DFT results

| formula | space group | method | cell parameter a [Å] | b-axis length [Å] | unit-cell edge length c [Å] |
|---|---|---|---|---|---|
| orthorhombic Co1 Ge3 Ru2 Sc3 | Amm2 | PBE | 3.605 | 11.92 | 6.739 |